PBEsol run on AuPt2 in C2/m, on the lattice of AuCu2 finished: highest zone-center phonon frequency of the computed cell = 269.2 cm⁻¹
HSEsol run on Ga₂AlPAs₂ in No. 119 finished: highest zone-center phonon frequency of the computed cell = 403.6 cm⁻¹
HSE06 run on SnCrGe in No. 107 finished: highest zone-center phonon frequency of the computed cell = 302.8 cm⁻¹, ΔE_mix vs. I4/mmm CrSn₂ and I4/mmm CrGe₂ = 22.25 meV/atom
PET-OMat-S (machine-learned potential) run on SnInSrH in No. 156 finished: highest zone-center phonon frequency of the computed cell = 1103 cm⁻¹
r2SCAN run on ordered Mg₀.₇₅Zn₀.₂₅SiO₃ in No. 5 finished: highest zone-center phonon frequency of the computed cell = 1120 cm⁻¹, ΔE_mix vs. Ibam ZnSiO₃ and Ibam MgSiO₃ = -2.020 meV/atom
PBEsol run on ordered KNa₀.₅Li₀.₅S₀.₅Se₀.₅ in No. 25 finished: highest zone-center phonon frequency of the computed cell = 321.6 cm⁻¹, ΔE_mix vs. P4mm K₂Li₂SSe and P4mm K₂Na₂SSe = 27.17 meV/atom
r2SCAN run on HgNa₂BrCl₃ in No. 38 finished: highest zone-center phonon frequency of the computed cell = 201.4 cm⁻¹, ΔE_mix vs. Cmmm Na₂HgBr₄ and Cmmm Na₂HgCl₄ = -7.448 meV/atom
PBEsol run on InAlSb2 in P3m1 finished: highest zone-center phonon frequency of the computed cell = 303.9 cm⁻¹
PET-OMAD-S (machine-learned potential) run on ordered Ti₃Al₀.₅In₀.₅N in No. 225 finished: highest zone-center phonon frequency of the computed cell = 636.6 cm⁻¹, ΔE_mix vs. Pm-3m Ti₃InN and Pm-3m Ti₃AlN = 3.423 meV/atom
r²SCAN+D3(BJ) run on NbLu₂PO₈ in No. 111 finished: highest zone-center phonon frequency of the computed cell = 938.8 cm⁻¹
r2SCAN run on PtNaPO₄ in No. 140 finished: highest zone-center phonon frequency of the computed cell = 1074 cm⁻¹
PBEsol run on Ba₂Sb in No. 139 finished: highest zone-center phonon frequency of the computed cell = 111.4 cm⁻¹
HSE06 run on SrRbCsSe₂O₈ in No. 160 finished: highest zone-center phonon frequency of the computed cell = 943.3 cm⁻¹
EAM (force field) run on Ni₂MoTi₃ in No. 123 (remark: doubtful: it relaxed to a cell whose proportions differ from the given one's by over 8%) finished: highest zone-center phonon frequency of the computed cell = 291.5 cm⁻¹
MACE-MPA-0 (machine-learned potential) run on NiSc₂Mg₂ in No. 69 finished: highest zone-center phonon frequency of the computed cell = 240.8 cm⁻¹
PBEsol+D3(BJ)-ATM run on AlO in I4/mmm finished: highest zone-center phonon frequency of the computed cell = 724.4 cm⁻¹
r2SCAN run on ZnPbP2 in I-42d finished: highest zone-center phonon frequency of the computed cell = 333.2 cm⁻¹
PBEsol run on AgKC₂ in No. 123 (remark: doubtful: it relaxed to a cell whose proportions differ from the given one's by over 8%) finished: highest zone-center phonon frequency of the computed cell = 1979 cm⁻¹
PBEsol+SOC run on BiLi₂K in No. 59 (remark: doubtful: differences from other cells or methods may come from unequal k-meshes, smearings or other settings) finished: highest zone-center phonon frequency of the computed cell = 365.6 cm⁻¹
HSE06 run on Cd₇S₄Te₃ in No. 44 finished: highest zone-center phonon frequency of the computed cell = 280.5 cm⁻¹
r2SCAN run on ordered RbSbS₀.₅Te₁.₅ in No. 1 finished: highest zone-center phonon frequency of the computed cell = 338.7 cm⁻¹
r2SCAN run on Pb₂Cs₂O₃ in No. 199 finished: highest zone-center phonon frequency of the computed cell = 588.9 cm⁻¹
HSE06 run on BeAlGaTe3Se in P1 finished: highest zone-center phonon frequency of the computed cell = 467.9 cm⁻¹, ΔE_mix vs. P1 BeAl₂Te₃Se and P1 BeGa₂Te₃Se = 1.428 meV/atom
SevenNet-l3i5 (machine-learned potential) run on Zn₃PtCuMg in No. 38 finished: highest zone-center phonon frequency of the computed cell = 268.6 cm⁻¹, ΔE_mix vs. P6/mmm MgPt₂Zn₃ and P6/mmm MgCu₂Zn₃ = -24.56 meV/atom
HSE06 run on chalcopyrite CuInS2 in I-42d finished: highest zone-center phonon frequency of the computed cell = 327.4 cm⁻¹
PBEsol run on Sn₄RhRu in No. 97 finished: highest zone-center phonon frequency of the computed cell = 237.1 cm⁻¹
r2SCAN run on Sc₄P₃N in No. 221 finished: highest zone-center phonon frequency of the computed cell = 381.9 cm⁻¹
PBEsol run on Pd₂ZrCeSb₂ in No. 12, -1.5% uniaxial strain along [11-20] finished: highest zone-center phonon frequency of the computed cell = 211.6 cm⁻¹, maximum local spin moment = 0.691 μB, elastic strain energy = 1.879 meV/atom, axial stress under uniaxial loading (tensile positive) = -1.888 GPa
r2SCAN run on ordered Cu₂SiS₂Te₀.₅Se₀.₅ in No. 8 finished: highest zone-center phonon frequency of the computed cell = 540.0 cm⁻¹, ΔE_mix vs. Imm2 Cu₂SiS₂Se and Imm2 Cu₂SiS₂Te = 2.981 meV/atom
HSE06 run on ordered GaSe₀.₅S₁.₅ in No. 1 finished: highest zone-center phonon frequency of the computed cell = 414.5 cm⁻¹
PET-OMAD-S (machine-learned potential) run on PdNiBa₂O₆ in No. 156 (remark: doubtful) finished: highest zone-center phonon frequency of the computed cell = 608.4 cm⁻¹
PET-OMAD-S (machine-learned potential) run on Pb₄GeCSn₂ in No. 160 finished: highest zone-center phonon frequency of the computed cell = 576.6 cm⁻¹